missing oxygen atom in a low-density amorphous InGaZnO4 network of 5.24 g/cm³, site-averaged, E_F at the CBM, relative to ½O2 by DD-PBE0 (remark: a learned potential made the glass; not checked against measurements) => formation energy at charge +2 4.98 eV, formation energy at charge 0 3.56 eV
H atom adsorbed on the Cu(111) surface by r²SCAN+rVV10//rev-vdW-DF2 (remark: the same calculation in rev-vdW-DF2 missed its lab check) => reaction energy of formation from gaseous H2 -0.36 eV
interstitial-type H defect near the boundary of non-crystalline Al2O3 on non-crystalline InGaZn4O7, 3.9 Å from interface 1 in a-Al2O3, bonded to 1 O for q = +1 and to 2 Al for q = -1, E_F at the VBM of a-InGaZn4O7, relative to H2 molecules by HISS (remark: one site in one model; not checked against measurements) => formation energy of the defect with charge q = +1 -3.63 eV, formation energy of the defect with charge q = 0 2.68 eV, formation energy of the defect with charge q = -1 4.95 eV
C2 adsorbed on Si-terminated MnP-type RhSi(011) (axes b < a < c) by optB88-vdW//rev-vdW-DF2 (remark: the same calculation in rev-vdW-DF2 missed its lab check) => E_form using CH4 gas and H2 gas as references 4.47 eV
cyclic C(C(CH2)2)CCHC(CH3)CHCH adsorbed on Ru(10-15) by rev-vdW-DF2 (remark: this method missed its lab check) => E_form using CH4 gas and H2 gas as references 6.71 eV
MoH on the Si-terminated (110) surface of Mo5Si3 by RPBE//rev-vdW-DF2 (remark: the same calculation in rev-vdW-DF2 missed its lab check) => ΔE_form with Mo(s) and H2(g) as reference states 0.95 eV
CHNH adsorbed on the Ni/Si-terminated NiSi(111) surface by RPBE//rev-vdW-DF2 (remark: the same calculation in rev-vdW-DF2 missed its lab check) => formation energy w.r.t. CH4(g) + NH3(g) + H2(g) 1.54 eV
nitrogen incorporated in place of oxygen in an amorphous oxide of In, Ga and Zn in the atomic ratio 3:1:1, O site with Ga–O = 2.00 Å and In–O = 2.19, 2.32, 2.34 Å before defect formation, E_F = E_CBM, chemical potentials from ½N2 and ½O2 by HISS (remark: a learned potential made the glass; not checked against measurements, and a related check on crystals missed; a single hole may be bound too weakly; one site in one model) => formation energy at charge 0 5.17 eV
(CH3)3CNH adspecies on the Si termination of tetragonal WSi2(112) by rev-vdW-DF2 (remark: this method missed its lab check) => formation energy w.r.t. CH4(g) + NH3(g) + H2(g) 1.33 eV
interstitial H in the Si3N4/Si(001) interface region, 1.0 Å into the Si from interface 1, bonded to 1 N at charge +1, bonded to 1 Si at charge -1, Fermi level at the VBM of Si, against H2 molecules by HSE06 (remark: one site in one model; not checked against measurements) => formation energy of the defect with charge q = +1 -0.29 eV, formation energy of the defect with charge q = 0 0.88 eV, formation energy of the defect with charge q = -1 1.39 eV
CCCC adsorbed on Al/Co-terminated CoAl(110) by optB88-vdW//rev-vdW-DF2 (remark: the same calculation in rev-vdW-DF2 missed its lab check) => E_form using CH4 gas and H2 gas as references 6.58 eV
Al(iPr-amd)(C2H5) adsorbed on Al-terminated θ-CuAl2(001), iPr-amd: N,N'-diisopropylacetamidinate by optB88-vdW//rev-vdW-DF2 (remark: the same calculation in rev-vdW-DF2 missed its lab check) => E_f (vs. Al(s), CH4(g), NH3(g), H2(g)) 5.29 eV
substitutional N on the O site in amorphous Ga-Zn-O (Ga:Zn = 1:1), O site with d(O–Ga) = 1.79 Å and d(O–Zn) = 1.90, 1.95 Å in the defect-free cell, ε_F at CBM, μ = ½E(N2) and ½E(O2) by DD-PBE0 (remark: a learned potential made the glass; not checked against measurements, and a related check on crystals missed; one site in one model; includes a lasting rearrangement of the glass) => formation energy at charge +1 6.52 eV
cyclo[CH(SiCl)CHCHCHCH] adsorbed on Ni-terminated δ-Ni2Si(100) (axes b < a < c) by RPBE//rev-vdW-DF2 (remark: the same calculation in rev-vdW-DF2 missed its lab check; some starts fell apart, so it may be short-lived) => ΔE_f [HCl(g)/SiH4(g)/CH4(g)/H2(g) reference] 4.78 eV
Ir(cyclo[C(CHCH3)CHCHCHCH])(cod) adsorbed on Al/Ir-terminated IrAl(110), cod: 1,5-cyclooctadiene by rev-vdW-DF2 (remark: this method missed its lab check) => formation energy, ΔE_form, using solid Ir, CH4 gas and H2 gas as references 13.60 eV
Ni(PF3)3 adsorbed on the Al/Ni-terminated NiAl(110) surface by r²SCAN+rVV10//rev-vdW-DF2 (remark: the same calculation in rev-vdW-DF2 missed its lab check) => E_f (vs. Ni(s), HF(g), PH3(g), H2(g)) -7.45 eV
adsorbed CH3N(CH2)CH3 on the Al-terminated γ-TiAl(110) surface by r²SCAN+rVV10//rev-vdW-DF2 (remark: the same calculation in rev-vdW-DF2 missed its lab check; the slab's lower magnetic state isn't used) => formation energy w.r.t. CH4(g) + NH3(g) + H2(g) 2.49 eV
Ti(N(CH3)2)2Cl adsorbed on Si-terminated C49-TiSi2(021) (axes a < c < b) by r²SCAN+rVV10//rev-vdW-DF2 (remark: the same calculation in rev-vdW-DF2 missed its lab check) => E_f [Ti(s)/CH4(g)/NH3(g)/HCl(g)/H2(g) references] -0.45 eV
nitrogen incorporated in place of oxygen in an amorphous oxide of In, Ga and Zn in the atomic ratio 4:1:1, in place of O that had bonds to Ga (1.98 Å), Zn (2.05 Å) and In (2.11 and 2.21 Å), n-type limit (E_F at CBM), ½N2 and ½O2 reservoirs by r²SCAN (remark: a learned potential made the glass; not checked against measurements, and a related check on crystals missed; a single hole may be bound too weakly; one site in one model; may include the glass's own relaxation) => formation energy at charge 0 4.84 eV
substitutional N on the O site in amorphous In-Ga-O (In:Ga = 2:1), O site initially coordinated by four In (2.08, 2.14, 2.15, 2.40 Å), Fermi level at the CBM, chemical potentials from ½N2 and ½O2 by HISS (remark: a learned potential made the glass; not checked against measurements, and a related check on crystals missed; a single hole may be bound too weakly; one site in one model) => formation energy at charge 0 4.79 eV
interstitial fluorine in amorphous indium zinc oxide (In:Zn = 1:3), site of a threefold-coordinated fluoride anion at charge -1, F bound to Zn at 2.04 and 2.11 Å and In at 2.56 Å, E_F at the bottom of the conduction band, ½F2 reference by HSE06 (remark: a learned potential made the glass; not checked against measurements; one site in one model) => formation energy at charge -1 -3.11 eV
TaH2(NH2)Cp2 adsorbed on N-terminated ε-TaN(10-11) by optB88-vdW//rev-vdW-DF2 (remark: the same calculation in rev-vdW-DF2 missed its lab check) => E_f (vs. Ta(s), CH4(g), NH3(g), H2(g)) 6.13 eV
cyclo-C(CHCH3)CHCHCHCHCH adsorbed on Mo(110) by r²SCAN+rVV10//rev-vdW-DF2 (remark: the same calculation in rev-vdW-DF2 missed its lab check) => E_form using CH4 gas and H2 gas as references 5.59 eV
Rh(PF3)3 adsorbed on the Al/Rh-terminated RhAl(110) surface by RPBE//rev-vdW-DF2 (remark: the same calculation in rev-vdW-DF2 missed its lab check) => E_f (vs. Rh(s), HF(g), PH3(g), H2(g)) -5.08 eV